Computed values

We ran PBEsol on HSE06 geometries on Fe on Ga's site next to interstitial N in wurtzite GaN in P63mc (charge +1, spin 5/2, about C1 symmetry, nucleus: Ga with 4 N at 1.94 to 1.95 Å, 3.16 Å from the atom with the most spin) (remark: a state with opposed spins is lower; not HSE06's ground state) and found that its ⁶⁹Ga nuclear quadrupole coupling eQV_zz/h is -4.98 MHz and its ∫(ρ↑ − ρ↓) dV over the atom's Voronoi cell is 0.010 electrons.
When a pair made of a lithium-for-gallium substitution and an indium-for-gallium substitution in monoclinic Ga2O3 (charge -1, spin 1/2, on the Ga site with 4 O at a mean 1.84 Å and the Ga site with 6 O at a mean 2.00 Å, about C1 symmetry, nucleus: Ga with 6 O at 1.84 to 2.12 Å, 4.21 Å from the atom with the most spin) is calculated with r2SCAN on HSE06 geometries, the ⁶⁹Ga nuclear quadrupole coupling eQV_zz/h is -23.6 MHz and the ∫(ρ↑ − ρ↓) dV over the atom's Voronoi cell is 0.000 electrons.